ZrNi$_{5}$ (Cmmm, No. 65), -0.8% uniaxial strain along [010] | GGA-PBEsol | lowest optical phonon at the zone centre (negative if imaginary) 136.2 cm⁻¹